Simulation summary

formula & symmetry & case & method & calculated band gap [eV] \\
\hline
Tl3AsS3 & R3m & +1% biaxial strain in the (11-20) plane & GW (G0W0@PBE) & 1.38 \\
InSbSeTe$_{2}$ & - & two-dimensional crystal & r2SCAN & 0.76 \\
ordered AlP$_{0.25}$As$_{0.25}$Sb$_{0.5}$ & Cm, no. 8 & - & HSE06@PBE & 1.49 \\
ordered Ga$_{0.4}$Al$_{0.6}$P$_{0.2}$Sb$_{0.8}$ & R3m, no. 160 & +2% biaxial strain in the (0001) plane & PBEsol+D3(BJ) & 0.00 \\
ordered Ga$_{0.5}$Al$_{0.5}$As & P3m1, no. 156 & - & HSE06@PBE & 1.54 \\
SnSi5C6 & P3m1 & - & GW (G0W0@PBEsol) & 1.62 \\
Au$_{2}$S & Pn$\bar{3}$m, no. 224 & - & HSE06 & 2.93 \\
LiPd2FeO4 & C2/m & +3% biaxial strain in the (010) plane & PBEsol & 0.00 \\